In₂AlScO₆ in R3, [0001] axis strained uniaxially by -3% by DFT-PBE -> E_strain 6.356 meV/atom, uniaxial normal stress (compression negative) -5.790 GPa
Ba3HfZr2O9 in Cmmm, +1% biaxial strain in the (001) plane by DFT-PBE -> E_strain 2.823 meV/atom, average of the two in-plane principal stresses (tension taken as positive) 3.162 GPa
TiZrBa₂O₆ in P4/mmm, [110] axis strained uniaxially by +1.2% by DFT-PBE -> E_strain 1.448 meV/atom, uniaxial normal stress (compression negative) 2.836 GPa
Bi₃Sb in Pm, uniaxial [001] strain of +2.25%, laterally clamped by DFT (LDA) -> E_strain 3.584 meV/atom, uniaxial normal stress (compression negative) 1.450 GPa
ordered Ga₀.₅Al₀.₅Bi in P3m1, +2% isotropic strain within the (0001) plane by DFT-PBEsol -> E_strain 6.907 meV/atom, average of the two in-plane principal stresses (tension taken as positive) 1.720 GPa
ZrTi3O8 in C222, +1.5% biaxial strain in the (010) plane by LDA+U -> E_strain 5.421 meV/atom, average of the two in-plane principal stresses (tension taken as positive) 4.776 GPa
VTiO₄ in I4₁md, +1.5% isotropic strain within the (001) plane by MACE-MPA-0 (machine-learned potential) -> E_strain 2.450 meV/atom, average of the two in-plane principal stresses (tension taken as positive) 2.668 GPa
ordered CoGe₀.₂₅Si₀.₇₅ in R3, [11̄00] axis strained uniaxially by -2% by GFN1-xTB (tight binding) -> E_strain 2.941 meV/atom, uniaxial normal stress (compression negative) -4.091 GPa